Simulation summary

hexagonal La2O3 [P-3m1], Ge_La–Y_La pair by DFT-r2SCAN (remark: the host may rearrange around Ge_La–Y_La(-3)) → complex binding energy (energy released on pairing) for Ge_La^3- + Y_La^0 ⇌ (Ge_La–Y_La)^3- 0.15 eV
Cu2 Mg1 S2 Se2 Si1 [Fmm2], point defect S_Se, in the growth that favours it most by r²SCAN with HSE06 band edges → defect formation energy of the 0 charge state for E_F at the valence band edge -0.03 eV, defect formation energy of the -1 charge state for E_F at the valence band edge 2.89 eV, defect formation energy of the -2 charge state for E_F at the valence band edge 5.02 eV
(10-10) Au2 Ba1 Pt3 surface [P6/mmm], terminated by BaPt over Au by DFT-r2SCAN → electron work function 3.00 eV
CaAlO(BO3) [Ccc2], (130) surface, ending in O over O (out of 3 O), CaAl, AlO, O2B, 2 O (out of 3 O), O and CaB by DFT-r2SCAN → energy of occupied surface states above the valence band maximum 1.32 eV, isotropic part of the surface stress tensor (positive for tension) -0.2 N/m
ordered Mg0.5Cd0.5Te [Pmc21], point defect V_Mg^0, Mg-rich by r²SCAN+rVV10 → ΔM_net 0.0 Bohr magnetons
Ba2 O18 Ru7 [P-1], point defect V_Ba^0, Ba-rich by DFT-r2SCAN → unrelaxed E_form 8.91 eV, ΔM_net 2 Bohr magnetons
(01-12) Cd1 Cl6 K4 surface [R-3c], terminated by a half layer of K over Cl by r²SCAN+rVV10 → surface energy σ 0.35 J m⁻²
parakeldyshite (Na2ZrSi2O7) [P-1], (001) surface, ending in NaO over SiO, from the bulk band edges by DFT-HSE06 → conduction band minimum below the vacuum level -0.58 eV
chalcopyrite CuGaS2, point defect Co_Cu by r²SCAN with HSE06 band edges → transition level ε(1+/0) measured from the VBM 1.05 eV, transition level ε(1+/0) measured down from the CBM 1.10 eV
PuMoB4 [Pbam], (100) surface, ending in B (out of PuMoB2) over B, PuMoB (out of PuMoB2) and B by DFT-r2SCAN → electron work function 4.00 eV
(100) rock-salt PbSe surface [Fm-3m], terminated by PbSe over PbSe by r²SCAN+rVV10 → isotropic part of the surface stress tensor (positive for tension) 0.1 N/m
Ag2 Br8 Mg3 [C2/m] by r²SCAN+rVV10 → nearest-neighbour Ag–Br distance 2.60 Å, nearest-neighbour Mg–Br distance 2.64 Å
(011) O12 P1 Rb1 S2 Sb2 surface [P-1], terminated by Rb over O by DFT-r2SCAN → isotropic part of the surface stress tensor (positive for tension) -0.2 N/m
Cl8 Cr3 Li1 [R-3m] by r²SCAN+U+rVV10 → single-layer total magnetization 11 μB per formula unit, layer height h from lowest to highest nucleus 3.01 Å, single-layer strain on separation from the parent crystal 0.0 %, centre-to-centre layer separation in the crystal 5.76 Å, d_min (interlayer, atom to atom) 3.65 Å
(001) F1 S1 Sm1 surface [P4/nmm], terminated by S over Sm by DFT-r2SCAN → surface energy σ 0.58 J m⁻²
(10-10) B1 Fe1 Nb1 surface [P-62m], terminated by B over Nb by DFT-r2SCAN → electron work function 4.07 eV
MnVO3-II by r²SCAN+U → total magnetic moment per atom 0.00 μ_B/atom
MgO, Zn migration by the interstitial mechanism, rock-salt, charge 0 by RPA+ on r²SCAN's orbitals (remark: this method missed its lab check) → E_mig for diffusion in three dimensions 0.87 eV
defect chalcopyrite CdAl2Te4, point defect Si_Al, site 2b at 0 0 0.5 by DFT-HSE06 → transition level ε(1+/0) measured from the VBM 1.84 eV, transition level ε(1+/0) measured down from the CBM 0.74 eV, transition level ε(0/1−) measured from the VBM 1.97 eV, transition level ε(0/1−) measured down from the CBM 0.60 eV
(V0.875Fe0.125)2O3 [C2/c], random mixed crystal by r²SCAN+U → mean absolute spin magnetic moment within V atomic spheres 1.45 Bohr magnetons, mean absolute spin magnetic moment within Fe atomic spheres 3.87 Bohr magnetons, mean absolute spin magnetic moment within O atomic spheres 0.05 Bohr magnetons
(001) Au4 Ba3 In4 surface [Immm], terminated by Au over 2 In by DFT-r2SCAN → isotropic part of the surface stress tensor (positive for tension) -0.5 N/m
Tl2FeCl2F2 [C2/m] by r²SCAN+U+rVV10 → total magnetic moment per atom 0.00 μ_B/atom
Ba6Te2Se3S [C2/m], (512) surface, ending in Ba2TeSe (out of Ba6Te2Se3S) over Ba4TeSe2S (out of Ba6Te2Se3S) and Ba6Te2Se3S by r²SCAN+rVV10 → surface energy σ 0.57 J m⁻²
C [Fd-3m], B_C–Mg_C pair by DFT-HSE06 → complex binding energy (energy released on pairing) for Fermi energy at the valence band edge 3.03 eV, complex binding energy (energy released on pairing) for Fermi energy at mid-gap 0.38 eV, complex binding energy (energy released on pairing) for Fermi energy at the conduction band edge -3.45 eV, complex binding energy (energy released on pairing) for neutral pair from neutral constituents 3.03 eV